* Ga dopant occupying Si site 1 in layer 2 of an amorphous Ti₀.₅₀(Si,Ge)0.50 contact to Si₀.₅Ge₀.₅ (3 Ge and 1 Si nearest neighbors, sample 4): HSE06 + SOC dopant segregation energy referenced to the bulk -0.736 eV, change in n-type Schottky barrier height 0.198 eV
* tin impurity occupying silicon site 1 in plane 4, surrounded by 4 Si, at an amorphous Zr₀.₅₀Si₀.₅₀ contact on silicon (sample 2): r²SCAN (VASP, relaxed) dopant segregation energy referenced to the bulk 0.11 eV, change in n-type Schottky barrier height -0.0189 eV, volume increase due to the dopant 7.34 Å^3
* oxygen chemisorbed on a one-atom-thick ruthenium overlayer on the (111) face of iridium: BEEF-vdW (Quantum ESPRESSO) adsorption energy of oxygen at a coverage of 1/4 ML -2.72 eV, adsorption energy of oxygen on increasing the coverage from 1/4 to 1/2 ML -2.15 eV, change in surface work function upon adsorption of 1/4 ML 0.24 eV, vertical vibrational frequency of oxygen at a coverage of 1/4 monolayer 467 cm⁻¹
* oxygen on a monolayer of Ir on Os(0001) at -4.2% strain: the mean of r²SCAN and BEEF-vdW adsorption energy of oxygen at a coverage of 1/4 ML -1.30 eV, adsorption energy of oxygen on increasing the coverage from 1/4 to 1/2 ML -0.956 eV, change in surface work function upon adsorption of 1/4 ML 0.44 eV, vertical vibrational frequency of oxygen at a coverage of 1/4 monolayer 521 cm⁻¹, energy change on swapping the surface and subsurface layers under oxygen -0.15 eV per atom
* sample 3 of the Si/amorphous Ni₀.₅₀Si₀.₅₀ junction with Si replaced by P at site 1 of the film (neighbour shell of 1 Ni and 3 Si): a tunnelling model on HSE06 + SOC log10 of the specific contact resistivity in Ω·cm² -8.56
* insertion of AlH into the H₃Si–AsH₂ bond: r²SCAN (PySCF) prereactive complex binding energy 37.14 kJ/mol, barrier to insertion 9.57 kJ/mol, ΔEr -168.70 kJ/mol
* insertion of Al(CH₃) into the H₃Si–SiH₃ bond: MP2 (PySCF) barrier to insertion 84.24 kJ/mol, ΔEr -113.12 kJ/mol, S–T gap of the attacking species 186.20 kJ/mol
* oxygen adlayer on an Ir(ML)/Ir/Pd(111) stack subjected to -5% strain: r²SCAN (VASP, free layers: 2, k points: 12, layers: 4, spin orbit: False) adsorption energy of oxygen at a coverage of 1/4 ML -1.63 eV, adsorption energy of oxygen on increasing the coverage from 1/4 to 1/2 ML -1.25 eV, change in surface work function upon adsorption of 1/4 ML 0.33 eV, vertical vibrational frequency of oxygen at a coverage of 1/4 monolayer 547 cm⁻¹